Pt, +1% (110) biaxial strain, out-of-plane dimension fixed
functional: r²SCAN
bulk resistivity at room temperature: 11.6 μΩ-cm
experiment: unstrained Pt (face-centered cubic, Fm-3m): resistivity 10.6 μΩ cm

LuSc2S4 in C2/m
functional: PET-OMat-S (machine-learned potential)
remark: without LO-TO splitting
highest Γ-point phonon frequency: 340 cm⁻¹

AuAs in Cmcm, in the AuSb lattice
functional: r²SCAN+D4
DOS within ~0.2 eV of E_F: 0.459 states/eV per atom
Fermi velocity averaged over the Fermi surface: 5.898 10⁵ m/s

SnGe3Si6 in I-4m2
functional: optB88-vdW
calculated lowest direct band-gap energy E_dir: 0.385 eV

NbAl3 in Pm-3m
functional: HSE
softest optical mode frequency at q = 0 (negative if unstable): 213.9 cm⁻¹

Mg2Sn3PbAs4 in Pm
functional: MACE-MPA-0 (machine-learned potential)
incompressibility: 38 GPa

Ca2H2BrI in P4mm
functional: HSE
average electron effective mass: 0.62 m_0

KY2F7 in Cmmm
functional: HSE
calculated lowest direct band-gap energy E_dir: 8.654 eV